Na3SnSiO4(BO3) in P21/m by DFT-r2SCAN => electron density of states mass 0.50 m_e, effective density of conduction states at 300 K 8.9e+18 per cm³, distance to the next conduction band 1.32 eV, hole mass 23 m_e, hole density of states mass 13 m_e, effective density of valence states at 300 K 1.2e+21 per cm³
ZnAl2Se4 in P-42m, no. 111 by DFT-r2SCAN => electron density of states mass 0.21 m_e, effective density of conduction states at 300 K 2.5e+18 per cm³, distance to the next conduction band 0.28 eV, hole mass 0.90 m_e, hole density of states mass 5.0 m_e, effective density of valence states at 300 K 2.8e+20 per cm³
Cs2SrUSe4 in P2/m, no. 10 by r²SCAN+rVV10 => electron density of states mass 5.1 m_e, effective density of conduction states at 300 K 2.9e+20 per cm³, distance to the next conduction band of its spin 0.19 eV, hole mass 2.1 m_e, hole density of states mass 4.7 m_e, effective density of valence states at 300 K 2.5e+20 per cm³
AgCu3O2 in R-3m, no. 166 by DFT-r2SCAN => electron density of states mass 3.2 m_e, effective density of conduction states at 300 K 1.4e+20 per cm³, distance to the next conduction band 1.03 eV, hole mass 1.0 m_e, hole density of states mass 2.2 m_e, effective density of valence states at 300 K 8.1e+19 per cm³
Ag2HgSI2 in Cmc21, no. 36 by r²SCAN+rVV10 => electron density of states mass 0.27 m_e, effective density of conduction states at 300 K 3.6e+18 per cm³, distance to the next conduction band 1.00 eV, hole mass 1.7 m_e, hole density of states mass 2.1 m_e, effective density of valence states at 300 K 7.7e+19 per cm³
Fr2MnFe(CN)6 in Fm-3m by DFT-r2SCAN => electron density of states mass 9.2 m_e, effective density of conduction states at 300 K 7e+20 per cm³, distance to the next conduction band of its spin 0.00 eV, distance to the conduction bottom of the other spin 0.88 eV, hole mass 8.1 m_e, hole density of states mass 15 m_e
MgMnHfSe4 in Imma, no. 74 by DFT-r2SCAN => electron density of states mass 0.58 m_e, effective density of conduction states at 300 K 1.1e+19 per cm³, distance to the next conduction band of its spin 0.03 eV, hole mass 0.97 m_e, hole density of states mass 1.3 m_e, effective density of valence states at 300 K 3.7e+19 per cm³
CuIn4AlSe8 in P-42m by r²SCAN+rVV10 => electron density of states mass 0.15 m_e, effective density of conduction states at 300 K 1.4e+18 per cm³, distance to the next conduction band 0.88 eV, hole mass 1.7 m_e, hole density of states mass 10 m_e, effective density of valence states at 300 K 7.9e+20 per cm³